First-principles data

formula & case & method & remark & result \\
\hline
reaction Cu(hfac)(cod)* → Cu(CF3C(O)CC(CF3)O)(cod)* + H* on Al/Cu-terminated η2-CuAl(001) (axes b < c < a) & cod: 1,5-cyclooctadiene, hfac: hexafluoroacetylacetonate & harmonic transition-state theory on optB88-vdW//rev-vdW-DF2 & the same calculation in rev-vdW-DF2 missed its lab check on barriers; it probably has a faster way to split & log10 of the reverse reaction rate per site in s⁻¹ at unit coverages and 300 °C -2.3; log10 of the fraction of gas-phase collisions with the surface that lead to reaction at 300 °C 0.0 \\
the reaction H2* → 2 H* on Rh(111) precovered with 1.9 hfac per nm² & 1.57 nm² cell, hfac: hexafluoroacetylacetonate & harmonic transition-state theory on rev-vdW-DF2 & this method missed its lab check on clean surfaces' barriers & log10 of the reverse reaction rate per site in s⁻¹ at unit coverages and 300 °C 9.3; log10 of the probability of reaction per impinging gas molecule at 300 °C, provided the layer does not block it 0.0 \\
SiI3OCH(CH3)2(ads) → CH3CH(CH3)O(ads) + SiI3(ads) on C49-TiSi2(021) (Si termination, a < c < b) & - & harmonic transition-state theory on optB88-vdW//rev-vdW-DF2 & the same calculation in rev-vdW-DF2 missed its lab check on barriers; the surface itself rearranges; an adsorbate has partly split; only an estimate, as no saddle converged; further bonds break past the saddle & log10 of the reverse reaction rate per site in s⁻¹ at unit coverages and 300 °C -0.8 \\
the reaction CH3CH2I* → C2H5* + I* on Ir(111) precovered with 7.8 Cl per nm² & 1.03 nm² cell & harmonic transition-state theory on rev-vdW-DF2 & this method missed its lab check on clean surfaces' barriers; the layer rearranges into a higher form than its reference, and a lower one may exist; the barrier may be too high, as the path starts above the reactants' lowest state; the search may have missed a lower arrangement of the layer; a lower path, on which other bonds change too, may exist & log10 of the reverse reaction rate per site in s⁻¹ at unit coverages and 300 °C -1.7 \\
reaction RuCp2* + O* → Ru(cyclo[CCHCHCHCH])(Cp)* + OH* on Ru(0001) & - & harmonic transition-state theory on RPBE//rev-vdW-DF2 & an adsorbate's ring lies on the surface, and has nearly left its metal & log10 of the reverse reaction rate per site in s⁻¹ at unit coverages and 300 °C -3.3 \\
decomposition of adsorbed HCOOH to adsorbed HCO and adsorbed OH on Mo(321) with 10.8 preadsorbed F atoms per nm² & surface cell area 1.11 nm² & harmonic transition-state theory on r2SCAN+rVV10//rev-vdW-DF2 & the same calculation in rev-vdW-DF2 missed its lab check on clean surfaces' barriers; the layer rearranges into a higher form than its reference, and a lower one may exist & log10 of the reverse reaction rate per site in s⁻¹ at unit coverages and 300 °C -0.3 \\
surface reaction SiClF3_ads → SiClF2_ads + F_ads on CoSi2(110), Co/Si termination & - & harmonic transition-state theory on RPBE//rev-vdW-DF2 & DFT didn't follow the whole path & log10 of the reverse reaction rate per site in s⁻¹ at unit coverages and 300 °C -0.4; log10 of the fraction of gas-phase collisions with the surface that lead to reaction at 300 °C -16.7 \\
the reaction SiH3CH3* → CH3* + SiH3* on Si-terminated Mo3Si(110) precovered with 7.4 CH3 per nm² & 1.35 nm² cell & harmonic transition-state theory on rev-vdW-DF2 & this method missed its lab check on clean surfaces' barriers; the layer rearranges into a lower form than its reference; the layer has a lower arrangement that the search missed; the layer rearranges into a higher form than its reference, and a lower one may exist & log10 of the reverse reaction rate per site in s⁻¹ at unit coverages and 300 °C 10.4 \\
SiH2Cl2* dissociation into SiHCl2* and H* on the Si-terminated (112) surface of tetragonal WSi2 with 14.5 preadsorbed O atoms per nm² & surface cell area 1.24 nm² & harmonic transition-state theory on rev-vdW-DF2 & this method missed its lab check on clean surfaces' barriers; the surface itself rearranges; the layer rearranges into a higher form than its reference, and a lower one may exist; an adsorbed state may be short-lived; the layer rearranges into a lower form than its reference; the layer has a lower arrangement that the search missed; the barrier may be too high, as the path starts above the reactants' lowest state; may include a further rebuilding of the surface & log10 of the reverse reaction rate per site in s⁻¹ at unit coverages and 300 °C -4.7 \\
bond scission in SiI2OH* yielding SiIOH* + I* on hexagonal MoSi2(10-11) terminated by Si atoms & - & harmonic transition-state theory on rev-vdW-DF2 & this method missed its lab check on barriers; the surface itself rearranges; the barrier may be too low, as DFT didn't follow the whole path & log10 of the reverse reaction rate per site in s⁻¹ at unit coverages and 300 °C 6.3 \\
H loss from CH3CH(CH2)CH3* to give CH3C(CH2)CH3* and H* on the Al-terminated (110) facet of Al3Ta already carrying 17.2 Al adatoms per nm² & surface cell area 1.4 nm² & harmonic transition-state theory on r2SCAN+rVV10//rev-vdW-DF2 & the same calculation in rev-vdW-DF2 missed its lab check on clean surfaces' barriers & log10 of the reverse reaction rate per site in s⁻¹ at unit coverages and 300 °C 7.3 \\
surface reaction cyclo[CH(SiCl2)CHCHCHCH](ads) → cyclo[CH(SiCl)CHCHCHCH](ads) + Cl(ads) on Ti5Si3(0001) with mixed Si/Ti termination & - & harmonic transition-state theory on rev-vdW-DF2 & this method missed its lab check on barriers; the program warned about an electronic state; the path may rise further; only an estimate, as no saddle converged & log10 of the reverse reaction rate per site in s⁻¹ at unit coverages and 300 °C 4.0 \\
the reaction Al(CH3)2(Cp)* → Al(CH3)(Cp)* + CH3* on Al/Co-terminated CoAl(110) & - & harmonic transition-state theory on RPBE//rev-vdW-DF2 & an adsorbate's ring lies on the surface, and has nearly left its metal; no saddle, as the path falls straight to the products & log10 of the reverse reaction rate per site in s⁻¹ at unit coverages and 300 °C -0.1 \\
reaction Ni(cyclo[CCHCHCHCH])(NO)* → Ni(NO)* + cyclo[CCHCHCHCH]* on Ni/Si-terminated NiSi(010) (axes b < a < c) & - & harmonic transition-state theory on RPBE//rev-vdW-DF2 & - & log10 of the reverse reaction rate per site in s⁻¹ at unit coverages and 300 °C 10.2 \\
the reaction SiH3Cl* → SiH2Cl* + H* on Si-terminated NbSi2(10-12) precovered with 16.3 F per nm² & 1.53 nm² cell & harmonic transition-state theory on RPBE//rev-vdW-DF2 & the surface itself rearranges; an adsorbed state may be short-lived; the layer rearranges into a higher form than its reference, and a lower one may exist; the layer has a lower arrangement that the search missed; the layer rearranges into a lower form than its reference; may include a further rebuilding of the surface; only an estimate, as no saddle converged; may be too fast, as any rise to the separated fragments isn't counted & log10 of the reverse reaction rate per site in s⁻¹ at unit coverages and 300 °C 7.8 \\
reaction CpH* → (Cp)* + H* on Ni-terminated δ-Ni2Si(100) (axes b < a < c) precovered with 15.3 Si per nm² & surface cell area 1.05 nm² & harmonic transition-state theory on r2SCAN+rVV10//rev-vdW-DF2 & the same calculation in rev-vdW-DF2 missed its lab check on clean surfaces' barriers; the surface itself rearranges & log10 of the reverse reaction rate per site in s⁻¹ at unit coverages and 300 °C 6.7 \\
elementary step *Zn(C2H5)2 + *WO2Cl2 → *Zn(C2H5)2Cl + *WO2Cl on the W(110) surface & - & harmonic transition-state theory on optB88-vdW//rev-vdW-DF2 & the same calculation in rev-vdW-DF2 missed its lab check on barriers; a bond is so stretched that an adsorbate may be little more than its pieces; the path's real top is probably higher; only an estimate, as no saddle converged & log10 of the reverse reaction rate per site in s⁻¹ at unit coverages and 300 °C 6.6 \\
Si2H6* dissociation into SiH3SiH2* and H* on Si-terminated TaSi2(10-12) with 7.9 preadsorbed Br atoms per nm² & surface cell area 1.53 nm² & harmonic transition-state theory on r2SCAN+rVV10//rev-vdW-DF2 & the same calculation in rev-vdW-DF2 missed its lab check on clean surfaces' barriers; the surface itself rearranges; an adsorbed state may be short-lived; the layer has a lower arrangement that the search missed; the saddle has no imaginary mode on a rigid slab; the layer rearranges into a higher form than its reference, and a lower one may exist; may include a further rebuilding of the surface; DFT didn't follow the whole path & log10 of the reverse reaction rate per site in s⁻¹ at unit coverages and 300 °C 8.5 \\
Si3H8(ad) → SiH3SiHSiH3(ad) + H(ad) on RuSi(110) (CsCl prototype, Ru/Si-terminated) with CO precoverage 6.2 nm⁻² & surface cell area 0.97 nm² & harmonic transition-state theory on optB88-vdW//rev-vdW-DF2 & the same calculation in rev-vdW-DF2 missed its lab check on clean surfaces' barriers; an adsorbed state may be short-lived; the barrier may be too high, as the path starts above the reactants' lowest state & log10 of the reverse reaction rate per site in s⁻¹ at unit coverages and 300 °C 4.7 \\
reaction NiCp2* + O* → Ni(cyclo[CCHCHCHCH])(Cp)* + OH* on Ni(111) & - & harmonic transition-state theory on optB88-vdW//rev-vdW-DF2 & the same calculation in rev-vdW-DF2 missed its lab check on barriers; an adsorbate's ring lies on the surface, and has nearly left its metal & log10 of the reverse reaction rate per site in s⁻¹ at unit coverages and 300 °C -9.7 \\
reaction Mo((CH3)3CNH)((CH3)3CN)N* → Mo((CH3)3CN)N* + (CH3)3CNH* on Mo/N-terminated β-Mo2N(001) & - & harmonic transition-state theory on RPBE//rev-vdW-DF2 & the program warned about an electronic state & log10 of the reverse reaction rate per site in s⁻¹ at unit coverages and 300 °C 9.5 \\
cyclo[CH2CHCHCHCHCH] ligand loss from Ru(cyclo[CH2CHCHCHCHCH])(C6H6)* to give Ru(C6H6)* and cyclo[CH2CHCHCHCHCH]* on Al/Ru-terminated RuAl(110) & - & harmonic transition-state theory on optB88-vdW//rev-vdW-DF2 & the same calculation in rev-vdW-DF2 missed its lab check on barriers & log10 of the reverse reaction rate per site in s⁻¹ at unit coverages and 300 °C -0.9 \\
AlH(CH3)2I* dissociating to AlH(CH3)2* + I* on Al/Cu-terminated θ-CuAl2(101) & - & harmonic transition-state theory on r2SCAN+rVV10//rev-vdW-DF2 & the same calculation in rev-vdW-DF2 missed its lab check on barriers; the barrier may be far too high, as the path may not begin at the reactant's lowest pose & log10 of the reverse reaction rate per site in s⁻¹ at unit coverages and 300 °C 7.7 \\
the reaction SiH2Cl2* → SiHCl2* + H* on Co/Si-terminated CoSi(100) precovered with 0.6 iPr-dad per nm² & 1.56 nm² cell, iPr-dad: 1,4-diisopropyl-1,4-diazabutadiene & harmonic transition-state theory on optB88-vdW//rev-vdW-DF2 & the same calculation in rev-vdW-DF2 missed its lab check on clean surfaces' barriers & log10 of the reverse reaction rate per site in s⁻¹ at unit coverages and 300 °C 10.5; log10 of the probability of reaction per impinging gas molecule at 300 °C, provided the layer does not block it 0.0 \\
surface reaction SiH2Cl2* → SiHCl2* + H* on silicon-terminated NiSi2(111) precovered with 5.2 CH2CHCH2/nm² & surface cell area 1.15 nm² & harmonic transition-state theory on RPBE//rev-vdW-DF2 & the surface itself rearranges; the layer has a lower arrangement that the search missed; the barrier may be too high, as the path starts above the reactants' lowest state; the layer rearranges into a higher form than its reference, and a lower one may exist; the search may have missed a lower arrangement of the layer & log10 of the reverse reaction rate per site in s⁻¹ at unit coverages and 300 °C -3.2 \\